DFT results

| compound | symmetry | system | functional | defect formation energy [eV] |
|---|---|---|---|---|
| Hf$_{3}$ZrS$_{5}$Te$_{3}$ | Pm, no. 6 | neutral point defect Vac$_\text{S}$ (site 3 of 5), 24-atom cell, from the pure elements | rVV10 | 4.34 |